Simulation summary

formula, case, method, remark, result
pristine β-Ga2O3(010), "band of the Hf-Cl stretch of Cl bonded to Hf (one mode per cell) at the reacting site after the step HfCl4 → HfCl3* + Cl*, 1.4 nm² surface cell", r2SCAN+rVV10, "other bonds also changed, which the equation doesn't show; the product may have lower forms", average length of the stretching bonds 2.310 angstrom; axial component of the bond's Cartesian interatomic force constant 16.1 eV/Å²
breakdown of Al(CH3)2Cl already adsorbed on rhodium (100) into Al(CH3)Cl* and CH3*, -, RPBE//rev-vdW-DF2, it probably has a faster way to split; the saddle is mainly another motion than the bond's breaking; the top lies below the separated reactants or products, activation barrier relative to the adsorbed reactant -0.03 eV; TS energy vs. gas-phase reactant -0.84 eV